CaZn2AlSi (Imm2) by r2SCAN => atomic volume 18 Å³/atom
Ti2Pt2CoCu3 (Pm) by PBEsol (remark: doubtful: the average over energy may be far from the value at the Fermi level itself, and can even change the other way) => density of states N(E) averaged over approximately EF ± 0.4 eV 0.617 states/eV per atom
Co2AlSi2 (P-3m1), Be_Si defect, x_Be = 16.7% by HSE06 => density of states N(E) averaged over approximately EF ± 0.4 eV 0.362 states/eV per atom
Ir2Cu3Al5 (C2/m) by PBEsol => density of states N(E) averaged over approximately EF ± 0.4 eV 0.303 states/eV per atom
YScCSe (R3m), (11-20) slab, thickness t = 8.9 Å by PET-OMat-S (machine-learned potential) => surface formation energy 1.2 J/m^2
Hg5S3Se2 (C2), (100) surface, 9.5 Å film by HISS+SOC => calculated smallest direct gap 2.362 eV
Zn3S2Se (P3m1), Cl_Se defect, 1 of 4 replaced by PBEsol => substitution energy E_sub 1.2 eV
Rb2PoBr6 (Fm-3m), Te_Po defect, 1 of 4 replaced by PET-MAD-S 1.6 (machine-learned potential) => substitution energy E_sub 0.7 eV
CaInO2Cl (C2/m), (100) slab, thickness t = 21.6 Å by MACE-MPA-0+D3(BJ) (machine-learned potential) => surface formation energy 0.8 J/m^2
In4Te3S (Pm) by r2SCAN (remark: doubtful: it relaxed to a cell whose proportions differ from the given one's by over 8%) => compression modulus 21 GPa
Ti6C3O2 (C2/m) by r2SCAN => E_form -1.7 eV atom⁻¹
HPN2 (P212121), V_N^× defect (2-fold site), supercell size: 32 atoms, reference: pure elements by MACE-MPA-0 (machine-learned potential) => E_form 2.4 eV
MgHfIr2 (Fm-3m), (110) slab, thickness t = 6.7 Å by r2SCAN => mean distance to the closest neighbouring atom 2.683 Å, slab thickness d between the centres of the outermost atoms 5.149 Å, minimum distance between any two atoms 2.649 Å
silver zinc tin sulfide (Pmc21) by PBEsol => θD from the mean sound velocity 221.8 K
wurtz-stannite Cu2CdSiS4, Se_Cu defect, 1 of 8 replaced by r2SCAN => net magnetic moment of the simulation cell (spin only) 0.996 μ_B, highest spin magnetic moment among all atomic sites 0.210 μ_B
Cs2AuCdO (P21/m) by HSE06 (remark: doubtful: it includes the strain energy of another functional's geometry) => E_form -0.6 eV atom⁻¹
chromium pentafluoride (Pbcm), vanadium dopant on a chromium site, 1 of 4 replaced by MGGAC => net magnetic moment of the simulation cell (spin only) 2.989 μ_B, highest spin magnetic moment among all atomic sites 1.023 μ_B
MgScGa (P31m), Sn_Ga defect (next to 6 Mg and 3 Sc), 1 of 9 replaced by LDA => density of states N(E) averaged over approximately EF ± 0.4 eV 0.599 states/eV per atom
Y2Sc3AlN6 (C2), Cd_Sc defect (site 2 of 3), 1 of 9 replaced by r2SCAN => substitution energy E_sub 5.8 eV
C15 TaCo2, Mo_Co defect, 1 of 16 replaced by r2SCAN => density of states N(E) averaged over approximately EF ± 0.4 eV 1.049 states/eV per atom, spin polarisation near the Fermi level -0.87 %, highest spin magnetic moment among all atomic sites 1.542 μ_B
Zn5S2Te3 (I-4m2) by r2SCAN+rVV10 => atomic volume 24 Å³/atom
K3H2F (Immm), (100) slab, thickness t = 9.7 Å by r2SCAN => surface formation energy 0.4 J/m^2
CuAlSTe (Cc) by r2SCAN => E_form -0.7 eV atom⁻¹
Ba4LaO5 (I4), (100) slab, thickness t = 17.1 Å by HSE06 => density of states N(E) averaged over approximately EF ± 0.2 eV 0.206 states/eV per atom
Ra2CaBi2 (Cc), Rb substituting for Ra (5-fold site), 1 in 12 by PBEsol => calculated largest energy gap near the Fermi level 0.591 eV, calculated energy gap between occupied and unoccupied states 0.000 eV
HfNH (F-43m), (110) slab, thickness t = 10.4 Å by TASK => electron affinity χ 1.4 eV
ScTi5Co6 (Immm), (001) slab, thickness t = 18.9 Å by r2SCAN+rVV10 (remark: doubtful: it includes the strain energy of another functional's geometry) => surface formation energy 2.7 J/m^2
Cd5SSe4 (Cm) by PBEsol => directional harmonic mean hole mass ⟨1/mh*⟩⁻¹ 0.158 m₀
TbRuGa3 (Pm-3m), Cu substituting for Ru, 1 in 6 by r2SCAN (remark: doubtful: the cells may be in different spin or electronic states, so their differences needn't come from the stated change) => substitution energy E_sub -0.4 eV
IrCo14Ni (P4/mmm), Ir_Co^× defect (site 2 of 5), supercell size: 32 atoms, reference: pure elements by PBEsol => E_form 0.3 eV
LiLa2ReO6 (P21/c), V_O^× defect (site 2 of 3), 40-site supercell by r2SCAN => mean radial shift ⟨Δr⟩ of the defect's first neighbours (negative if inward) 0.054 Å, largest displacement of a host atom 0.191 Å
SrAg5Se4 (Immm) by r2SCAN-L (remark: doubtful: it includes the strain energy of another functional's geometry) => E_form -0.5 eV atom⁻¹